We ran HSE06 ΔSCF on r2SCAN+rVV10 geometries on a C atom (bonded to H and 2 C, and to Hf of the surface; one of 3 alike) of intact adsorbed MgCp2 on bare monoclinic HfO2(-111) (coverage 0.76 per nm²) (remark: its lab check passed, but had no case like this; partly dissociated, with a bond stretched by over 18%) and found that its binding energy E$_{b}$ of the carbon 1s level with respect to the vacuum level of the surface without adsorbates (calibrated to one measured line) is 289.17 eV.
When a C atom (in C4H12NO3Si; bonded to 3 H and C; C-C 1.51 Å) of the adsorbed product of the step O-SiH2(NEt2)* + O3 → O-SiH2(NEtCHMe-OOOH)* (earlier: SiH2(NEt2)2 binds at O-H and loses NEt2 as HNEt2) on α-cristobalite SiO$_{2}$(101) surface with 4.9 single silanol groups per nm² (θ = 0.61 nm⁻²) is calculated with HSE06 ΔSCF on r2SCAN+rVV10 geometries (remark: its lab check passed, but had no case like this; the product may have lower forms), the binding energy E$_{b}$ of the carbon 1s level with respect to the vacuum level of the surface without adsorbates (calibrated to one measured line) is 290.86 eV.